Simulation summary

- TiSnS<sub>4</sub> (Imma, #74), superlattice with 1/1 periodicity: r²SCAN mean interatomic distance between titanium and its 6 nearest neighbouring atoms 2.455 angstrom
- TiZrSSe<sub>3</sub> (Pm, #6): r²SCAN+D3(BJ) mean interatomic distance between titanium and its 6 nearest neighbouring atoms 2.551 angstrom